Simulation summary

Calculations on Fe substituting for Nb in NbWS3Se (P3m1) (1 in 4) with PBE+D3(BJ) (remark: doubtful) yield a N(E) within ~0.4 eV of E_F of 0.172 states/eV per atom.

Calculations on K2TaCl6 (I4/mmm) with MS2 (remark: doubtful: the average over energy may be far from the value at the Fermi level itself, and can even change the other way) yield a N(E) within ~0.4 eV of E_F of 0.532 states/eV per atom.